First-principles data

Calculations on the (10-10) surface of GdPdIn (P-62m) (6.6 Å film) with r2SCAN yield a WF of 3.27 eV.

With r2SCAN, we obtain for neutral As_Te in YAsTe (P4/nmm, tetragonal) (supercell of 48 atoms) a maximum displacement of a host atom from its unrelaxed position of 0.198 Å.

With vdW-DF, we obtain for Rh₄Cu₃NiAl₄ (Amm2, orthorhombic) (remark: doubtful: it includes the strain energy of another functional's geometry) a RhCuAl–RhNiAl mixing energy (Fmmm endmembers as reference) of 12.39 meV atom⁻¹.

With r2SCAN, we obtain for the (100) surface of BaMgAg (I4/mmm, tetragonal) (4.7 Å thick film) a mean nearest-neighbour distance of 2.975 Å, a z_max − z_min of the slab's atomic positions of 3.377 Å and a shortest interatomic distance of 2.711 Å.